Simulation summary

Within r2SCAN, Mn₃Fe₃BAs₂ (P6̄2m) is found to have a total magnetic moment per atom of 1.67 μB/atom.

Within r2SCAN+rVV10, LaCuO₂Br (Cmcm) is found to have a total magnetic moment per atom of 0.00 μB/atom.

CaLu₄Au₅ (Cmcm) was studied in r2SCAN, where its total magnetic moment per atom equals 0.00 μB/atom.

Within r2SCAN, MgBeSiC₂ (P3m1) is found to have a total magnetic moment per atom of 0.00 μB/atom.

Within PBE, Sr₂ScTaO₆ (I4/m) is found to have a total magnetic moment per atom of 0.00 μB/atom.

Within r2SCAN+U, sodium cobalt oxide (Pna2₁) is found to have a total magnetic moment per atom of 0.00 μB/atom.

Mn2SiO4 (I-42d) was studied in r2SCAN+U, where its total magnetic moment per atom equals 0.00 μB/atom.

Within r2SCAN, YNb2Os3 (P4/mmm) is found to have a total magnetic moment per atom of 0.00 μB/atom.

Li₂Ba₄Bi₃ (I4/mmm) was studied in r2SCAN, where its total magnetic moment per atom equals 0.03 μB/atom.

lead fluorosilicate (F4̄3m) was studied in PBE, where its total magnetic moment per atom equals 0.00 μB/atom.

Within r2SCAN, CaMg₃VO₅ (R3m) is found to have a total magnetic moment per atom of 0.00 μB/atom.

Na2RuSbO6 (C2/m) was studied in r2SCAN, where its total magnetic moment per atom equals 0.00 μB/atom.

Within r2SCAN, MgAgPb (F-43m) is found to have a total magnetic moment per atom of 0.00 μB/atom.

Within r2SCAN+rVV10, anti-CdCl2-type cesium oxide (R3̄m) is found to have a total magnetic moment per atom of 0.00 μB/atom.

Ac₂Ir₂In (P4/mbm) was studied in r2SCAN, where its total magnetic moment per atom equals 0.00 μB/atom.

Within r2SCAN, ScHfNi₂ (Fm3̄m) is found to have a total magnetic moment per atom of 0.00 μB/atom.

Within r2SCAN, Ce₃Si₄ (Immm) (remark: the magnetic order is undecided) is found to have a total magnetic moment per atom of 0.27 μB/atom.

Rh2Te (Pnma) was studied in PBE, where its total magnetic moment per atom equals 0.00 μB/atom.

CrNpS₃ (Pnma) was studied in r2SCAN, where its total magnetic moment per atom equals 0.00 μB/atom.

Within r2SCAN, Ti₂Ir₂In (P4/mbm) is found to have a total magnetic moment per atom of 0.00 μB/atom.

KBiHfS4 (Pmm2) was studied in r2SCAN+rVV10, where its total magnetic moment per atom equals 0.00 μB/atom.

KCaOsO₄ (P4/nmm) was studied in r2SCAN, where its total magnetic moment per atom equals 0.00 μB/atom.

GeS₂Br₆F₆ (Pa3̄) was studied in r2SCAN+D4, where its total magnetic moment per atom equals 0.00 μB/atom.

Within r2SCAN, Ti₃BeN (Cmcm) is found to have a total magnetic moment per atom of 0.00 μB/atom.